CoSi (space group Fm-3m) | LDA (remark: doubtful: it includes the strain energy of another functional's geometry) | energy relative to the P213 structure: 762.9 meV/atom
RuGe (space group #194), starting from the NiAs-type structure | SCAN (remark: doubtful: it includes the strain energy of another functional's geometry) | energy relative to the P213 structure: 143.0 meV/atom
iron monosilicide (FeSi) (space group #194), from an initial WZ structure | LDA (remark: doubtful) | energy relative to the P213 structure: 849.9 meV/atom